Crystal  Case  Functional  Remark  Thermodynamic threshold (T = 0 K) [eV]
gas-phase dissociative ionization e⁻ + WCl5(NCMe) → WCl5 + MeCN⁺ + 2 e⁻  NCMe: acetonitrile  r²SCAN-D4//ωB97X-D3(BJ)  not checked against measurements  12.53
gas-phase dissociative electron attachment e⁻ + AlMe → Al⁻ + CH3  -  r²SCAN-D4//ωB97X-D3(BJ)  not checked against measurements  2.22